Simulation summary

Crystal & Symmetry & System & Functional & Remark & Result \\
\hline
β-ZrSi & - & Mn dopant on a Si site, 1 out of 12 & HSE06 & - & energy of substitution 2.2 eV \\
Al5Ga2InP8 & Pm, no. 6 & Zn dopant on an Al site (site 3 of 5), 1 out of 10 & HSE06 & - & calculated largest energy gap near the Fermi level 1.978 eV; calculated E_gap (HOMO-LUMO) 0.000 eV \\
Sr5Ca2 & C2/c & (001) surface, 5.3 Å film & PBEsol & - & workfunction 2.5 eV \\
Nb5SiAs2 & I4/mcm, no. 140 & - & r2SCAN+SOC & doubtful: it includes the strain energy of another functional's geometry & formation energy -0.7 eV atom⁻¹ \\